First-principles data

compound	space group	system	functional	remark	E$_{surf}$ [J/m2]
FeCo$_5$Ga$_4$(110) surface	P4/mmm, No. 123	slab thickness = 8.0 Å	PET-OMat-S (machine-learned potential)	-	1.55
AgSn(100) surface	I4/m, No. 87	slab thickness = 15.9 Å	DFT (LDA)	doubtful: it includes the strain energy of another functional's geometry	0.84
U$_3$O$_8$(100) surface	Cmmm, No. 65	slab thickness = 3.5 Å	hybrid DFT (HSE06)	doubtful: it includes the strain energy of another functional's geometry	0.70
ThSi2-type YSi$_2$(110) surface	I4$_1$/amd, No. 141	slab thickness = 11.1 Å	PET-OMAD-S (machine-learned potential)	-	0.87
Y$_4$BiTe$_3$(100) surface	I4/mmm, No. 139	slab thickness = 15.3 Å	DFT-PBEsol	-	0.45
Ti$_3$CN$_2$(100) surface	P4/nmm, No. 129	slab thickness = 4.5 Å	MACE-MPA-0 (machine-learned potential)	-	3.09
AgZnGaS$_3$(010) surface	Cm, No. 8	slab thickness = 3.8 Å	DFT (r2SCAN)	-	0.36
Na$_4$SnSe$_4$(001) surface	P$\bar{4}$2$_1$c, No. 114	slab thickness = 7.3 Å	TM	doubtful: it includes the strain energy of another functional's geometry	0.39